Calculated properties

CoCp(CO)2 adsorbed on hydroxylated wurtzite ZnO(0001), with 5.6 bridging OH per nm² (coverage 0.92 per nm², intact) was studied in r²SCAN+rVV10 (remark: the slab has an unscreened polarization field; a bond of the surface opens), where its d_min(Co_ads-Zn_surf) equals 2.53 Å, its d_min(O_ads-Zn_surf) equals 2.00 Å, its d_min(C_ads-O_surf) equals 1.30 Å, its largest adsorption-induced change in Co-C bond length equals 0.195 Å, its largest adsorption-induced change in C-O bond length equals 0.127 Å and its largest change in carbon-carbon bond length on adsorption equals -0.018 Å.